Computed values

La3RhAg2In3 (space group P31m), Sn substituting for In, 1 in 9 by r2SCAN -> substitution energy -0.38 eV
(101̄0) Mg₃Y₃Rh₂Zn surface (space group P6̄2m, no. 189), 6.4 Å thick layer by PBEsol -> computed band gap 0.00 eV
Ta2W2Ru (space group I4/mmm) by MS2 -> density of states within about 0.4 eV of the Fermi level 0.719 states/eV per atom
(100) Nb₂VSi₂ surface (space group P4/mbm, no. 127), 13.0 Å thick layer by PBEsol -> density of states within about 0.2 eV of the Fermi level 0.733 states/eV per atom
(100) RbLiSe surface (space group P4/nmm, no. 129), 11.4 Å thick layer by vdW-DF-C09 -> computed smallest direct gap 2.242 eV
TiIrZn₂ (space group F4̄3m, no. 216), substitutional Nb on the Ti site, site fraction 1/8 by HISS -> density of states within about 0.4 eV of the Fermi level 0.495 states/eV per atom
Li₃AcBi₂ (space group P3̄m1, no. 164) by PBEsol -> formation energy -0.75 eV/atom
PtAgBi2 (space group P-3m1) by HSE06 -> density of states within about 0.4 eV of the Fermi level 0.311 states/eV per atom
Fe3Co2Ni5 (space group P3m1), Cu substituting for Ni (site 5 of 5), 20% Cu by PBEsol -> density of states within about 0.4 eV of the Fermi level 1.238 states/eV per atom, spin polarisation near the Fermi level -33.68 %, net spin moment of the cell 12.56 μB, largest spin moment on one atom 2.334 μB
Sc₃Ru₂Cu (space group P4/mmm, no. 123) by r2SCAN -> lattice constant a 3.240 Å, lattice constant c 9.512 Å, density 6.660 g/cm³, mean distance to the nearest neighbour 2.752 Å, mean distance from Cu to its 14 nearest neighbours 2.990 Å
(0001) Ni₃Ge₂ surface (space group R3̄m, no. 166), 12.2 Å thick layer by PET-OMat-S (machine-learned potential) -> surface energy 1.25 J/m2
MnFe₄PtNi₄ (space group P4mm, no. 99) by PBEsol+DMFT -> largest lasting moment of a d shell in the paramagnet 2.910 μB, largest instantaneous moment of a d shell 3.238 μB
Na3Li3Zn2NiO6 (space group P31m) by MACE-MPA-0 (machine-learned potential) -> bulk modulus 70 GPa
(112̄0) NiAs-type MgSe surface, 11.5 Å thick layer by MACE-MPA-0+D3(BJ) (machine-learned potential) -> surface energy 0.83 J/m2
Nb4CoIr3Pb4 (space group P-43m) by HISS -> electron effective mass 1.26 m_e
ErGa (space group Cmcm) by MACE-MPA-0 (machine-learned potential) -> volume 23.3 Å³/atom